DFT results

Within r²SCAN, La3Pt2Ga3 in No. 189 is found to have a ħω_p of 3.74 eV, a Fermi velocity v_F (rms) of 4.37 ×10⁵ m/s, a ρ_0λ product of 16.2 ×10⁻¹⁶ Ω m², a smallest intraband plasma frequency of 3.03 eV, a highest plasma frequency ω_p in any direction of 4.84 eV and a ρ × λ (best axis) of 9.57 ×10⁻¹⁶ Ω m². V5W2Cr2 in P-1 was studied in r²SCAN, where its ħω_p equals 4.07 eV, its Fermi velocity v_F (rms) equals 3.12 ×10⁵ m/s, its ρ_0λ product equals 10.3 ×10⁻¹⁶ Ω m², its smallest intraband plasma frequency equals 3.28 eV, its highest plasma frequency ω_p in any direction equals 4.56 eV and its ρ × λ (best axis) equals 8.77 ×10⁻¹⁶ Ω m². FePd4In in No. 12 was studied in r²SCAN, where its ħω_p equals 5.36 eV, its Fermi velocity v_F (rms) equals 5.67 ×10⁵ m/s, its ρ_0λ product equals 11.8 ×10⁻¹⁶ Ω m², its smallest intraband plasma frequency equals 4.94 eV, its highest plasma frequency ω_p in any direction equals 5.64 eV and its ρ × λ (best axis) equals 9.99 ×10⁻¹⁶ Ω m². Within r²SCAN, SrMo2Ge2C in No. 123 is found to have a ħω_p of 3.53 eV, a Fermi velocity v_F (rms) of 4.44 ×10⁵ m/s, a ρ_0λ product of 18.3 ×10⁻¹⁶ Ω m², a smallest intraband plasma frequency of 2.10 eV, a highest plasma frequency ω_p in any direction of 4.06 eV and a ρ × λ (best axis) of 13.6 ×10⁻¹⁶ Ω m². Within r²SCAN, Pt6Zn5In in No. 71 is found to have a ħω_p of 6.92 eV, a Fermi velocity v_F (rms) of 11.9 ×10⁵ m/s, a ρ_0λ product of 12.8 ×10⁻¹⁶ Ω m², a smallest intraband plasma frequency of 6.12 eV, a highest plasma frequency ω_p in any direction of 8.21 eV and a ρ × λ (best axis) of 9.10 ×10⁻¹⁶ Ω m². Er3Ni7B2 in No. 194 was studied in r²SCAN, where its ħω_p equals 2.68 eV, its Fermi velocity v_F (rms) equals 2.68 ×10⁵ m/s, its ρ_0λ product equals 20.0 ×10⁻¹⁶ Ω m², its smallest intraband plasma frequency equals 2.35 eV, its highest plasma frequency ω_p in any direction equals 3.24 eV and its ρ × λ (best axis) equals 15.6 ×10⁻¹⁶ Ω m². Ag2TeO4 in No. 70 was studied in r²SCAN, where its ħω_p equals 0.42 eV, its Fermi velocity v_F (rms) equals 1.79 ×10⁵ m/s, its ρ_0λ product equals 749 ×10⁻¹⁶ Ω m², its smallest intraband plasma frequency equals 0.35 eV, its highest plasma frequency ω_p in any direction equals 0.49 eV and its ρ × λ (best axis) equals 471 ×10⁻¹⁶ Ω m². Pd4Au4Bi in No. 139 was studied in r²SCAN, where its ħω_p equals 4.36 eV, its Fermi velocity v_F (rms) equals 6.04 ×10⁵ m/s, its ρ_0λ product equals 17.8 ×10⁻¹⁶ Ω m², its smallest intraband plasma frequency equals 4.12 eV, its highest plasma frequency ω_p in any direction equals 4.79 eV and its ρ × λ (best axis) equals 14.2 ×10⁻¹⁶ Ω m². Within r²SCAN, Ba3Ru2TaO9 in P63/mmc is found to have a ħω_p of 0.76 eV, a Fermi velocity v_F (rms) of 1.14 ×10⁵ m/s, a ρ_0λ product of 109 ×10⁻¹⁶ Ω m², a smallest intraband plasma frequency of 0.67 eV, a highest plasma frequency ω_p in any direction of 0.80 eV and a ρ × λ (best axis) of 98.5 ×10⁻¹⁶ Ω m². Sr4CaMn2O6S2 in No. 115 was studied in r²SCAN, where its ħω_p equals 1.02 eV, its Fermi velocity v_F (rms) equals 2.19 ×10⁵ m/s, its ρ_0λ product equals 130 ×10⁻¹⁶ Ω m², its smallest intraband plasma frequency equals 0.16 eV, its highest plasma frequency ω_p in any direction equals 1.25 eV and its ρ × λ (best axis) equals 88.3 ×10⁻¹⁶ Ω m². Within r²SCAN, GdFe2GeP in No. 107 is found to have a ħω_p of 2.02 eV, a Fermi velocity v_F (rms) of 2.45 ×10⁵ m/s, a ρ_0λ product of 35.0 ×10⁻¹⁶ Ω m², a smallest intraband plasma frequency of 1.69 eV, a highest plasma frequency ω_p in any direction of 2.55 eV and a ρ × λ (best axis) of 25.4 ×10⁻¹⁶ Ω m². BaNiSn2 in R-3m was studied in r²SCAN, where its ħω_p equals 4.04 eV, its Fermi velocity v_F (rms) equals 6.54 ×10⁵ m/s, its ρ_0λ product equals 20.2 ×10⁻¹⁶ Ω m², its smallest intraband plasma frequency equals 2.86 eV, its highest plasma frequency ω_p in any direction equals 4.52 eV and its ρ × λ (best axis) equals 16.4 ×10⁻¹⁶ Ω m².